| crystal | symmetry | case | method | remark | result | experiment |
|---|---|---|---|---|---|---|
| O2SrZr | R3m | - | DFT (r2SCAN) | - | formation energy per atom -2.62 eV/atom | - |
| AlIn3O6 | R3 | - | DFT (r2SCAN) | - | calculated widest band gap in the vicinity of the Fermi level 2.477 eV; calculated HOMO-LUMO gap 2.477 eV | - |
| Co6Fe4NiPt | Fmm2 | - | DFT (PBEsol) | - | formation energy per atom 0.01 eV/atom | - |
| Zn2SnSiN4 | Pc | - | DFT-LDA | doubtful: it includes the strain energy of another functional's geometry | formation energy per atom -0.61 eV/atom | - |
| HfSSe | P3m1 | freestanding sheet, 1 layer | PBE+rVV10L | doubtful: it includes the strain energy of another functional's geometry | formation energy per atom -1.43 eV/atom | - |
| Ga5InP6 | Cm | neutral v_P (site 4 of 4), 36-atom cell | DFT (PBEsol) | - | mean outward relaxation of the nearest neighbours around the defect -0.140 Å; max. displacement of host atoms 0.490 Å | - |
| hcp elemental silver(0001) surface | - | 4.8 Å film | SCC-DFTB (tight binding) | - | surface energy per unit area 1.03 J/m^2 | Ag (Fm-3m): mean surface energy 1.14 J/m² (crystal-vapor) |
| LiNbO3-type lithium tantalate | - | - | RPBE | doubtful: it includes the strain energy of another functional's geometry | formation energy per atom -2.57 eV/atom | formation enthalpy -1419.2 kJ/mol, or -2.9418 eV/atom (hexagonal, 298 K) |
| GeSi5 | P3m1 | - | DFT (PBE) | - | lattice parameter a 3.877 Å; lattice parameter c 19.24 Å | - |
| GeSi4C | P3m1 | Sb substituting for Ge, 1 in 4 | optB88-vdW | doubtful: it includes the strain energy of another functional's geometry | energy of substitution 0.68 eV | - |
| Cu | Fm-3m | (001) surface, 14.5 Å film | DFT (PBEsol) | - | near-Fermi-level density of states (DOS, window half-width ≈ 0.2 eV) 0.325 states/eV per atom | - |
| As5Ga4In(100) surface | I-4 | 9.1 Å film | DFT-LDA | doubtful: it includes the strain energy of another functional's geometry | surface energy per unit area 1.06 J/m^2 | - |
| anti-Ruddlesden–Popper As2Ca4O(100) surface | - | 11.2 Å film | PET-MAD-S 1.6 (machine-learned potential) | - | surface energy per unit area 1.05 J/m^2 | - |
| indium(III) nitride(10-10) surface | - | 9.2 Å film | DFT (PBEsol) | - | mean nearest-neighbour (NN) spacing 2.089 Å; film thickness measured between the outermost atomic centers 7.158 Å; minimum interatomic distance 2.035 Å | - |
| MoS7SeW3 | P3m1 | Sb_S (site 3 of 7), 4.76% Sb | r2SCAN+D3(BJ) | doubtful | total spin magnetic moment of the cell 0.154 Bohr magnetons; maximum site-projected spin moment 0.038 Bohr magnetons | - |
| Ba6GeO10Si | I-42m | - | DFT (PBEsol) | doubtful: the cell and its end members may not have kept one structure | mixing energy relative to Ba3GeO5 and Ba3SiO5 in the I4/mcm structure 2.336 meV per atom | - |
| CoFe4(001) surface | C2/m | 10.3 Å film | PET-OMat-S (machine-learned potential) | - | surface energy per unit area 2.62 J/m^2 | - |
| Al2TeSe | - | sheet | DFT (PBEsol) | - | calculated widest band gap in the vicinity of the Fermi level 1.795 eV; calculated HOMO-LUMO gap 1.795 eV | - |
| S4SnTa | P2/m | freestanding sheet, 2 layers | PBE+D3(BJ) | - | workfunction 5.54 eV | - |
| ditantalum silicide | I4/mcm | - | DFT (PBEsol) | - | near-Fermi-level density of states (DOS, window half-width ≈ 0.4 eV) 0.591 states/eV per atom | - |
| Cd4HgTe5 | R3m | - | Stillinger-Weber (force field) | - | bulk elastic modulus 43 GPa | - |
| Ge4N8SiSn | Pm | - | DFT (PBEsol) | - | arithmetic mean of the Voigt and Reuss shear moduli 61.21 GPa; Young's modulus (Voigt–Reuss–Hill average) 164.9 GPa; Poisson's ratio νH in the Hill approximation 0.347; Vickers hardness HV from an empirical formula 9.242 GPa | - |
| vanadium disulfide | P-3m1 | freestanding sheet, 1 layer | PET-OMat-S (machine-learned potential) | doubtful: it includes the strain energy of another functional's geometry | formation energy per atom -0.87 eV/atom | - |
| Al2AsSb(11-20) surface | R3m | 8.4 Å film | DFT-LDA | - | IP 5.12 eV | - |